DFT results

Compound; Case; Method; Remark; Isotropic part of the ¹⁷O hyperfine tensor [MHz]; Anisotropic ¹⁷O hyperfine coupling constant b (A∥ = a + 2b) [MHz]; Electric quadrupole interaction constant eQV_zz/h of O-17 [MHz]; net unpaired spin inside the atomic Voronoi polyhedron [electrons]
zircon-type HfSiO4; Sb_Hf defect, charge -2, spin 1/2, about D2d symmetry, nucleus: O with 1 Si at 1.61 Å, 1 Hf at 2.13 Å and 1 Sb at 2.25 Å, 2.25 Å from the atom with the most spin, mean of 4 alike; DD-PBE0 on HSE06 geometries; this charge is never the stable one; -5.81; -1.05; -3.03; 0.019